Calculated properties

PBEsol on HSE06 geometries run on InGaZnO4 (P2/m), Ag on Ga's site, Ga and Zn ordered in rows, charge -1, spin 1/2, about Cs symmetry finished: spin population summed over all Ag atoms = 0.41 electrons, spin population summed over all Ga atoms = 0.00 electrons, spin population summed over all In atoms = 0.00 electrons, spin population summed over all O atoms = 0.57 electrons, spin population summed over all Zn atoms = 0.01 electrons